Calculated properties

crystal & case & theory & remark & result \\
\hline
B at the Σ3 (111)[1-10] symmetric tilt grain boundary (coherent twin) in fcc Cu & 1.51 solute atoms per nm² & PBEsol & the same calculation in r2SCAN missed its lab check; the solute's site lies off the boundary plane & segregation energy at the most favorable segregation site, referenced to the lowest-energy bulk Cu site (negative means segregation is favorable) 0.00 eV \\
gas-phase reaction ZrCl3(OiPr) → ZrCl3 + OiPr & - & ωB97M(2)//PBE0-D3(BJ) & not checked against measurements & enthalpy of bond dissociation at 298 K 501.1 kJ/mol \\
alpha-Al2O3 & Br on the O site, charge +1, no free-carrier scattering, 1e20 defects/cm³ & r2SCAN + T-matrix and Boltzmann transport & this method missed its lab check on dopants that give free carriers; the defect's scattering is probably a little low & mean phonon-defect scattering rate at 2 THz (force-constant perturbation only) 0.51 ns⁻¹; mean phonon-defect scattering rate at 3 THz (force-constant perturbation only) 3.0 ns⁻¹; mean phonon-defect scattering rate at 4 THz (force-constant perturbation only) 12 ns⁻¹; mean phonon-defect scattering rate at 6 THz (force-constant perturbation only) 180 ns⁻¹; mean phonon-defect scattering rate at 8 THz (force-constant perturbation only) 170 ns⁻¹; mean phonon-defect scattering rate at 12 THz (force-constant perturbation only) 180 ns⁻¹ \\
Pca21-phase HfO2 doped with 6.25% Gd and 3.12% Ce (cation-site basis) and containing 1.56% compensating O vacancies (O-site basis) & stress-free, one quasi-random Hf29Gd2CeO63 cell, single domain, axis 1 the long one and 3 along the polarization as counted from fluorite & HSE06 & not checked against measurements & piezo coefficient d33 -1.6 pm/V; piezo coefficient d31 -3.4 pm/V; piezo coefficient d32 -1.7 pm/V; piezo coefficient d15 -3.1 pm/V; piezo coefficient d24 6.1 pm/V; d33,f of a substrate-clamped film along the c axis -3.14 pm/V \\
reaction acac* + HI* → Hacac* + I* on Mo(110) & Hacac: acetylacetone (enol), acac: acetylacetonate & rev-vdW-DF2 & - & length of the breaking I-H bond in the transition state 1.74 Å; TS O···H distance (bond formation) 1.82 Å; modulus of the imaginary harmonic frequency of the transition structure on a rigid slab 167 cm-1; q_Bader(ads) at the TS -1.71 e; ΔE_ZPE‡ for the forward reaction -0.01 eV \\
dissociative electron capture by CuF to give Cu + F⁻ in the gas phase & - & r2SCAN-D4//ωB97X-D3(BJ) & not checked against measurements & E_th (thermochemical, 0 K) 0.90 eV \\
reaction Ti(N(CH3)2)3Cp(g) + 2 SiH4(g) → TiSi2(s) + 3 CH3NCH2(g) + 5/2 C2H4(g) + 3 H2(g) & - & r2SCAN+rVV10//rev-vdW-DF2 & this method missed its lab check, putting depositions too far uphill & reaction energy without zero-point or thermal corrections 4.31 eV; reaction Gibbs energy at 200 °C with all gaseous species at partial pressures of 1 bar 0.16 eV; reaction Gibbs energy at 300 °C with all gaseous species at partial pressures of 1 bar -0.64 eV; reaction Gibbs energy at 400 °C with all gaseous species at partial pressures of 1 bar -1.44 eV \\
a-InGaZnO4 (cooling rate 3 K/ps) & O atom (bonded to 1 In, 1 Ga and 1 Zn at 1.84 to 2.12 Å), defect-free, quenched sample 7 & r2SCAN with semicore states & such values missed their lab check; a learned potential made the glass; the sign means little, as η is near 1 & ¹⁷O C_Q -3.56 MHz \\
Si(100)-(2×1), with one H on each dimer atom, carrying the product of Si-H* + RuCpEt(CO)2 → Si-RuEt(CO)2* + CpH & reaction RuEt(CO)2* + H2 → RuH(CO)2* + C2H6 (with further changes of bonds), 1.18 nm² cell, gas at 10 Pa & transition-state theory on rev-vdW-DF2//r2SCAN+rVV10 & not checked against measurements; a lower path may exist; includes a rearrangement of the surface; other bonds change too & log10 of the net rate per site in s⁻¹ at 150 °C, ignoring competing reactions 1.9; log10 of the net rate per site in s⁻¹ at 250 °C, ignoring competing reactions 2.1; log10 of the net rate per site in s⁻¹ at 350 °C, ignoring competing reactions 2.1; log10 of the net rate per site in s⁻¹ at 450 °C, ignoring competing reactions 2.2 \\
4H-SiC & Ga on the C site, 4H polytype, hexagonal (h) C site, charge +1, 2 unpaired electrons, no free-carrier scattering, averaged over directions & HSE06 (partly with r2SCAN force constants) + T-matrix and Boltzmann transport & the same calculation in r2SCAN missed its lab check on dopants that give free carriers; the defect's scattering is probably a little low; leaves out scattering by the defect's spin or reorientation; from a small supercell, whose images affect the defect strongly & critical defect concentration for a 10% drop in κ_L at room temperature 1.1e+18 cm⁻³; critical defect concentration for a 50% drop in κ_L at room temperature 2.6e+19 cm⁻³ \\
the reaction CH3NCH2* → CH2NCH2* + H* on Mo/N-terminated β-Mo2N(001) & - & harmonic transition-state theory on optB88-vdW//rev-vdW-DF2 & the same calculation in rev-vdW-DF2 missed its lab check on barriers; the program warned about an electronic state & log10 k_b (s⁻¹ per site, unit coverages) at 300 °C 6.0 \\
grain-boundary Ag in fcc Ir, S11 (113)[1-10] symmetric tilt boundary & most stable site, one solute atom per 0.86 nm² & r2SCAN & - & nearest Ir neighbour distance from the Ag solute 2.77 Å; Bader charge of the Ag solute 0.21 e; Voronoi atomic volume of segregated Ag 15.7 Å^3 \\
gaseous WOCl4 & name: tetrachlorooxotungsten & ωB97M-V//ωB97X-D3(BJ) & - & chlorine 3p content of the orbital vacated by vertical electron removal 100 %; RMS radius of the orbital vacated by vertical ionization 2.5 Å \\
α-cristobalite SiO2(101) with single silanols (one OH per surface Si) at 4.9 per nm² & reaction O-Hf(C5H5)(NMe2)2* → O-Hf(C5H5)(NMeCH2)* + HNMe2 (hydrogen transfer between ligands; following O-H* + HfCp(NMe2)3 → O-Hf(C5H5)(NMe2)2* + HNMe2; the grafted Hf is bonded to one O of the surface), 1.63 nm² cell & ωB97M-V//r2SCAN+rVV10 & not checked against measurements & reaction energy to separated products at the most favourable site found 1.85 eV; energy of reaction to the adsorbed products (desorption not included) 0.73 eV \\
In-Zn-O in the amorphous phase (In:Zn at. ratio 5:1) & O atom (bonded to 4 In; 3.99 Å from the defect) at an O vacancy (charge 0; the missing O was bonded to 4 In; nearest metals In at 2.0 Å, In at 2.1 Å, In at 2.3 Å, In at 2.4 Å and In at 3.5 Å) & r2SCAN & such values missed their lab check; a learned potential made the glass; it may ionize in a larger cell & ¹⁷O C_Q -0.98 MHz; EFG asymmetry parameter η 0.76 \\
ion-pair production in the gas phase (e + MoI5 → MoI4⁺ + I⁻ + e) & - & r2SCAN-D4//ωB97X-D3(BJ) & not checked against measurements & E_th (thermochemical, 0 K) 5.48 eV \\
CO⁺ formation by elimination of neutral Mo(CO)(NH3) from gas-phase Mo(CO)2(NH3)⁺ & - & ωB97M-V//ωB97X-D3(BJ) & not checked against measurements; unsure, as CCSD(T) disagrees; a ground state's spin is unsure & E_diss at 0 K 9.86 eV \\
gas-phase reaction AlHI⁻ → AlH⁻ + I & - & ωB97M-V//ωB97X-D3(BJ) & not checked against measurements & E_diss at 0 K 3.88 eV \\
amorphous Ta2O5 surface bearing 4.7 OH groups per nm² & MoO2Cl2 adsorbed on a full inhibitor layer of butylphosphonic acid (bound by BuPO3H2 + OH* → PC4H10O3* + H2O; 4.7 per nm²), 1.27 nm² cell & transition-state theory on ωB97M-V//r2SCAN+rVV10 & not checked against measurements; one patch of a glass that a learned potential made; the slab has a lower form; with estimated vibrations & common logarithm of k_des in s⁻¹ for the molecularly adsorbed species leaving intact at 250 °C 12.6 \\
C2H2 adspecies on the Si termination of tetragonal MoSi2(112) & - & optB88-vdW//rev-vdW-DF2 & the same calculation in rev-vdW-DF2 missed its lab check on binding energies & adsorption free energy in the harmonic approximation at 200 °C and 10 Pa -0.94 eV; adsorption free energy in the harmonic approximation at 300 °C and 10 Pa -0.67 eV; adsorption free energy in the harmonic approximation at 400 °C and 10 Pa -0.41 eV \\
Mo(110) (bare) against a-Si3N4 terminated by NH2 at 4.3 per nm² and NH at 4.3 per nm² & initial uptake of bis(ethylbenzene)molybdenum after the inhibitor (dimethylamino)trimethylsilane (100 Pa; a full layer wherever it stays), precursor at 10 Pa & transition-state theory on optB88-vdW//r2SCAN+rVV10 (no better than guessing on published processes) & r2SCAN+rVV10 missed its lab check on sticking probabilities; first steps on ideal surfaces, not a film's selectivity; one patch of a glass that a learned potential made; the slab has a lower form; this approach missed its lab check on selectivity; uptake on Mo(110) is rough; uptake on Si3N4 is rough & base-10 logarithm of the uptake rate on Mo(110) relative to Si3N4 at 150 °C 4.8; base-10 logarithm of the uptake rate on Mo(110) relative to Si3N4 at 250 °C 4.0; base-10 logarithm of the uptake rate on Mo(110) relative to Si3N4 at 350 °C 3.5 \\
β-Si3N4 & La on the Si site, charge -1, La relaxed off the site, like an interstitial beside a vacancy, no free-carrier scattering, 1e20 defects/cm³ & r2SCAN + T-matrix and Boltzmann transport & this method missed its lab check on dopants that give free carriers; the defect's scattering is probably a little low; this method makes the pure crystal's conductivity far too high & defect contribution to the mean phonon scattering rate at 2 THz 19 ns⁻¹; defect contribution to the mean phonon scattering rate at 3 THz 120 ns⁻¹; defect contribution to the mean phonon scattering rate at 4 THz 63 ns⁻¹; defect contribution to the mean phonon scattering rate at 6 THz 170 ns⁻¹; defect contribution to the mean phonon scattering rate at 8 THz 240 ns⁻¹; defect contribution to the mean phonon scattering rate at 12 THz 200 ns⁻¹ \\
gaseous GeMe3F & name: fluorotrimethylgermane & ωB97X-D3(BJ) & - & energy of zero-point vibrations 3.060 eV \\
vacuum-separated ZrO2 (001) slab containing 4 cation planes and constructed from the antipolar orthorhombic structure (space group Pbca) & indexed on a 10.1 × 5.3 × 5.1 Å cell, bare & r2SCAN+rVV10 & not checked against measurements; it may have no barrier to the lower form; only metastable & ⟨M–O⟩ bond length of 2-coordinated surface O atoms 2.00 Å; mean Bader charge of 2-coordinate oxygen at the surface -1.26 e; ⟨M–O⟩ bond length of 3-coordinated surface O atoms 2.13 Å; mean Bader charge of 3-coordinate oxygen at the surface -1.33 e; ⟨M–O⟩ bond length of 4-coordinated surface O atoms 2.24 Å; mean Bader charge of 4-coordinate oxygen at the surface -1.36 e \\